Interstitial N in 3C-SiC (space group F-43m) (3C polytype, charge 0, spin 1/2, about C2v symmetry, nucleus: Si with 4 C at 1.79 to 1.90 Å, 1.79 Å from the atom with the most spin, mean of 2 alike) was studied in HSE (remark: the isotropic part lacks core polarization), where its ²⁹Si principal hyperfine coupling constant (smallest in magnitude) equals 36.0 MHz, its median-magnitude eigenvalue of A(²⁹Si) equals 36.5 MHz and its ²⁹Si principal hyperfine coupling constant of largest magnitude equals 39.4 MHz. A vacancy of Ge next to a vacancy of Si in zinc-blende SiGe (space group F-43m) (an ordered alloy, charge -3, spin 1/2, about C1 symmetry, nucleus: Si with 3 Ge at 2.41 to 2.51 Å, 4.28 Å from the atom with the most spin) was studied in HSE (remark: sensitive to the k-mesh; rough, as it's sensitive to the k-mesh; the isotropic part lacks core polarization), where its ²⁹Si principal hyperfine coupling constant (smallest in magnitude) equals -69.1 MHz, its median-magnitude eigenvalue of A(²⁹Si) equals -69.5 MHz and its ²⁹Si principal hyperfine coupling constant of largest magnitude equals -86.3 MHz. Interstitial Cr complexed with a substitutional Al atom (Cr$_{\mathrm{i}}$–Al$_{\mathrm{Si}}$) in c-elemental silicon (charge 0, spin 5/2, about C3v symmetry, nucleus: Si with 4 Si at 2.35 to 2.36 Å, 4.56 Å from the atom with the most spin, mean of 3 alike) was studied in HSE (remark: the isotropic part lacks core polarization), where its ²⁹Si principal hyperfine coupling constant (smallest in magnitude) equals -2.62 MHz, its median-magnitude eigenvalue of A(²⁹Si) equals -2.77 MHz and its ²⁹Si principal hyperfine coupling constant of largest magnitude equals -3.31 MHz. Ge on Si's site next to a vacancy of Si in β-Si3N4 (space group P63/m) (charge -1, spin 1/2, about C1 symmetry, nucleus: Si with 4 N at 1.69 to 1.74 Å, 1.69 Å from the atom with the most spin) was studied in HSE (remark: the isotropic part lacks core polarization), where its ²⁹Si principal hyperfine coupling constant (smallest in magnitude) equals 19.1 MHz, its median-magnitude eigenvalue of A(²⁹Si) equals 26.5 MHz and its ²⁹Si principal hyperfine coupling constant of largest magnitude equals 27.3 MHz. A N substitutional on O complexed with an As substitutional on Si (N$_{\mathrm{O}}$–As$_{\mathrm{Si}}$) in quartz (silicon(IV) oxide) (space group No. 154) (charge -1, spin 1/2, about C1 symmetry, nucleus: Si with 4 O at 1.61 to 1.62 Å, 3.14 Å from the atom with the most spin) was studied in HSE (remark: this charge is never the stable one; the isotropic part lacks core polarization), where its ²⁹Si principal hyperfine coupling constant (smallest in magnitude) equals -22.8 MHz, its median-magnitude eigenvalue of A(²⁹Si) equals -22.9 MHz and its ²⁹Si principal hyperfine coupling constant of largest magnitude equals -26.9 MHz.